Calculated properties

r²SCAN gives tetragonal Ni2PdPtMn2 [P4/mmm, No. 123] (at 4 GPa) an electronic DOS in a window of about ±0.2 eV centered on the Fermi energy of 0.553 states/eV per atom, a spin polarization near the Fermi level of -43.47 %, a highest spin magnetic moment among all atomic sites of 3.920 μB and an orbital magnetic moment μ_L of the most magnetic species of 0.010 μB.